* MgO (#225), under [110] uniaxial tensile stress: r2SCAN (remark: past the first instability in r2SCAN) distance between the Mg-O neighbours that the load stretches most (at 17.5% tensile strain) 2.299 Å, distance between the Mg-O neighbours that the load stretches most (at 20% tensile strain) 2.331 Å, distance between the Mg-O neighbours that the load stretches most (at 22.5% tensile strain) 2.364 Å, distance between the Mg-O neighbours that the load stretches most (at 25% tensile strain) 2.397 Å, distance between the Mg-O neighbours that the load stretches most (at 27.5% tensile strain) 2.431 Å, distance between the Mg-O neighbours that the load stretches most (at 30% tensile strain) 2.465 Å